Simulation summary

| Formula | Space group | Method | Remark | Heat of formation [eV/atom] |
|---|---|---|---|---|
| rhombohedral Zr₂W₂C₃ | #160 | r2SCAN | - | -0.55 |
| rhombohedral TlNbCGe | #160 | LDA | doubtful: it includes the strain energy of another functional's geometry | 0.49 |